DFT results

According to r²SCAN molecular dynamics, one impact of a neutral 5 eV H atom on bare TiN(100) (incident along the normal, on a line that passes 1.08 Å from N at the top and 1.12 Å from Ti 0.2 Å below the top, slab at 0 K, at the moment of the greatest force on the projectile) (remark: the total energy wasn't well conserved; one trajectory, not a mean; leaves out the loss to the electrons, which may be larger) has a kinetic energy of the projectile of 0.45 eV.
According to r²SCAN molecular dynamics, one impact of a neutral 50 eV Ar atom on clean Si(100)-p(2×2) (buckled dimers) + 10.2 Cl/nm² (incident along the normal, aimed at a point 0.1 Å from the highest atom, which is Cl, on a line that passes 0.10 Å from Cl 1.0 Å above the top and 1.68 Å from Si at the top, slab at 0 K, depths below the host's highest atom, negative above it) (remark: one trajectory, not a mean) has an Ek(projectile) at t = 61.7 fs of 0.09 eV, an Ek(projectile) at t = 102.9 fs of 0.10 eV and an Ek(projectile) at t = 144.9 fs of 0.13 eV.
According to r²SCAN molecular dynamics, one impact of a neutral 25 eV Ar atom on amorphous Al₂O₃ (bare surface) (incident along the normal, aimed at a point 0.1 Å from the middle of the widest gap between the top atoms, on a line that passes 0.60 Å from O 1.6 Å below the top and 1.78 Å from Al 1.7 Å below the top, slab at 0 K, depths below the host's highest atom, negative above it) (remark: the total energy wasn't well conserved; one trajectory, not a mean; a learned potential made the glass) has an Ek(projectile) at t = 1.2 fs of 25.03 eV, an Ek(projectile) at t = 7.1 fs of 24.86 eV, an Ek(projectile) at t = 13.1 fs of 23.13 eV, an Ek(projectile) at t = 19.6 fs of 14.85 eV, an Ek(projectile) at t = 21.2 fs of 12.46 eV and an Ek(projectile) at t = 29.7 fs of 5.91 eV.
At the r²SCAN molecular dynamics level, one impact of a neutral 50 eV Ar atom on reconstructed a-SiO₂ surface with F (incident along the normal, on a line that passes 0.81 Å from F at the top and 1.47 Å from Si 1.3 Å below the top, slab at 0 K, depths below the host's highest atom, negative above it) (remark: the total energy wasn't well conserved; one trajectory, not a mean; a learned potential made the glass) shows an Ek(projectile) at t = 24.6 fs of 24.58 eV, an Ek(projectile) at t = 31.2 fs of 24.63 eV, an Ek(projectile) at t = 67.4 fs of 17.23 eV, an Ek(projectile) at t = 187.8 fs of 2.93 eV, an Ek(projectile) at t = 421.1 fs of 0.06 eV and an Ek(projectile) at t = 670.5 fs of 0.17 eV.